Simulation summary

According to r²SCAN, an In atom (bonded to 5 O and 1 H; to 6 O without the defect; 1.97 Å from the defect) at an O vacancy holding one H (charge -1; as H on metal; the missing O was bonded to 3 In and 1 Zn; nearest metals In at 1.7 Å, Zn at 2.0 Å, In at 2.5 Å, In at 2.7 Å and In at 2.8 Å) in amorphous InGaZnO4 of low density (5.53 g/cm³) (remark: not checked against measurements; a learned potential made the glass; it may ionize in a larger cell; metals trap two of the electrons, and in HSE06 such forms are almost never as stable as charge +1; without the cell's charged background, about 0.2 eV higher per unit of positive charge; with the core hole its sign may differ) has an initial-state In 1s binding-energy shift (relative to its element's mean in the defect-free film) of -0.29 eV and an initial-state In 1s binding-energy shift (relative to the same atom without the defect) of 0.08 eV.